GGA-PBEsol predicts that Mg4S2SeTe [#99] has a heat of formation of -1.2 eV per atom. GGA-PBEsol predicts that Bi2ScAlO6 [R3] has a heat of formation of -2.3 eV per atom. vdW-DF3-opt2 predicts that Hf2WAu [#123] has a heat of formation of -0.3 eV per atom. r²SCAN predicts that Mg3Rh2PdIn3 [#189] has a heat of formation of -0.5 eV per atom. MACE-MPA-0 (machine-learned potential) predicts that CaPtGeH [#129] has a heat of formation of -0.7 eV per atom. r²SCAN gives Al5Bi3Se3 [Pmm2] a heat of formation of -0.4 eV per atom. BEEF-vdW gives CdGeN2 [#122] a heat of formation of 0.1 eV per atom. GGA-PBEsol gives Cu2CaGeS4 [I-42m] a heat of formation of -0.8 eV per atom. AM05 gives Ni2GaAl [P63/mmc] (remark: doubtful: it includes the strain energy of another functional's geometry) a heat of formation of -0.5 eV per atom. MACE-MPA-0 (machine-learned potential) predicts that Ru3Rh2Al5 [#10] has a heat of formation of -0.9 eV per atom. r²SCAN gives CsSnAlF6 [#1] (remark: doubtful) a heat of formation of -3.2 eV per atom. PET-OMat-S (machine-learned potential) predicts that LaInAlGe2 [P3m1] has a heat of formation of -0.4 eV per atom. mBEEF predicts that In3Al4As7 [#160] (remark: doubtful: it includes the strain energy of another functional's geometry) has a heat of formation of -0.5 eV per atom. GGA-PBEsol gives CSi5 [#36] a heat of formation of 0.3 eV per atom. HSE predicts that TiCu2Sn [#139] (remark: doubtful: it includes the strain energy of another functional's geometry) has a heat of formation of 0.0 eV per atom. DFT-LDA gives Fe6AlGaGe4 [Immm] (remark: doubtful: it includes the strain energy of another functional's geometry) a heat of formation of -0.2 eV per atom. DFT-LDA predicts that Sr2AuAs [#225] has a heat of formation of -1.0 eV per atom. optB86b-vdW gives Hf3Zr3As3P2N [#8] (remark: doubtful: it includes the strain energy of another functional's geometry) a heat of formation of -1.3 eV per atom. GGA-PBEsol gives In3Ga2Sb5 [R3m] a heat of formation of -0.1 eV per atom. r²SCAN gives Cd3HgS4 [P-43m] a heat of formation of -0.7 eV per atom. optB88-vdW predicts that Zr3Mn3Co3SiGe2 [#44] (remark: doubtful: it includes the strain energy of another functional's geometry) has a heat of formation of -0.3 eV per atom. rev-vdW-DF2 predicts that CoNiSi2 [#26] has a heat of formation of -0.5 eV per atom. GGA-PBEsol predicts that Ga7N3As4 [#146] has a heat of formation of -0.2 eV per atom. rVV10 gives Sn4S3Se3Te2 [#156] a heat of formation of -0.3 eV per atom.